First-principles data

Task: estimate the r2SCAN result for Fe3Co4Al (#123).
Answer: magnetization M 1.87 μ_B/atom

Q: What does r2SCAN+rVV10 give for AgSbTe (#12)?
A: The magnetization M is 0.00 μ_B/atom.